Simulation summary

Crystal, Case, Theory, Remark, Result
(101) surface of α-cristobalite SiO2 with a single-silanol density of 4.9 nm⁻², "C atom (in C11H13Hf; bonded to 3 H and Hf) of the adsorbed product of the step O-H* + HfCp2Me2 → O-Hf(C5H5)2Me* + CH4, surface coverage 0.61 nm⁻²", r2SCAN+rVV10, the product may have lower forms, distance from C to its nearest bonded H neighbour 1.09 Å; longest C-H bond distance 1.10 Å; C–Hf bond length 2.26 Å; height z (z = 0 at the top heavy atom of the adsorbate-free surface) 1.9 Å
Mo(110)-(2×1) with 0.5 ML of O in threefold hollow sites, "C atom (in C4H10Al; bonded to 3 H and C; one of 2 alike) of reacted AlEt3 (split into C4H10Al (on O) and C2H5 (on Mo)), surface coverage 0.89 nm⁻²", r2SCAN+rVV10, other products may be lower, distance from C to its nearest bonded H neighbour 1.09 Å; longest C-H bond distance 1.10 Å; carbon–carbon bond length 1.54 Å; height z (z = 0 at the top heavy atom of the adsorbate-free surface) 2.5 Å
bare α-Al2O3(0001), "C atom (in C6H18N3Zr; bonded to 3 H and N; C-N 1.45 Å) of reacted ZrCp(NMe2)3 (split into C6H18N3Zr (on Al and O) and C5H5 (on Al)), coverage 0.73 per nm²", r2SCAN+rVV10, other products may be lower, distance from C to its nearest bonded H neighbour 1.09 Å; longest C-H bond distance 1.10 Å; height z (z = 0 at the top heavy atom of the adsorbate-free surface) 2.8 Å
pristine ruthenium (0001) substrate, "C atom (bonded to 3 H and Al, and to Ru of the surface; one of 2 alike) of intact adsorbed AlMe2Cl, surface coverage 0.99 nm⁻²", r2SCAN+rVV10, "at best metastable, as a reacted form is lower", distance from C to its nearest bonded H neighbour 1.09 Å; longest C-H bond distance 1.11 Å; C–Al bond length 2.00 Å; interatomic distance of the C-Ru bond (adsorbate to substrate) 2.53 Å; height z (z = 0 at the top heavy atom of the adsorbate-free surface) 2.6 Å
pristine iridium (111) substrate, "C atom (bonded to 3 H and O) of intact adsorbed SiMe3(OMe), surface coverage 0.98 nm⁻²", r2SCAN+rVV10, -, distance from C to its nearest bonded H neighbour 1.09 Å; longest C-H bond distance 1.10 Å; C–O bond length 1.43 Å; height z (z = 0 at the top heavy atom of the adsorbate-free surface) 2.9 Å